Crystal  Symmetry  Case  Theory  Remark  Result
Rb3LuF6  C2/m  -  PET-MAD-S 1.6 (machine-learned potential)  -  atomic volume 20.2 Å3/atom
TaRhCoZn  I-4m2  (1 0 0) face, 6.0 Å thick  r2SCAN  -  electron work function 4.58 eV
Ag3NO3Se  R3c  Sn(N) defect, 1/4 substitution  r2SCAN  -  unit cell dimension a 8.562 Å; lattice parameter c 11.91 Å; average distance from the dopant atom to the nearest neighboring atom 2.626 Å; ΔV_atom/V_atom 5.576 %
CaAu2Si2  I4/mmm  (1 0 0) face, 6.5 Å thick  HSE06  -  calculated electronic band gap 0.00 eV
Ir4Ni  R-3m  -  PET-OMat-S (machine-learned potential)  without LO-TO splitting  ω_max(Γ) 252 cm⁻¹
Mg3Sc3Pd2Au  P-62m  (10-10) surface, 18.7 Å film  r2SCAN+SOC  -  density of states within about 0.2 eV of the Fermi energy 0.785 states/eV per atom
rutile GeO2  P42/mnm  Au substituting for Ge, 1 in 8  PBEsol  doubtful  total spin moment per cell 0.500 μ_B; largest local magnetic moment (spin contribution) 0.204 μ_B
CaMnFeSi2  I-4m2  (100) surface, 5.8 Å film  HISS  -  density of states within about 0.2 eV of the Fermi energy 0.244 states/eV per atom; spin polarisation in the vicinity of the Fermi level 21.99 %; largest local magnetic moment (spin contribution) 3.939 μ_B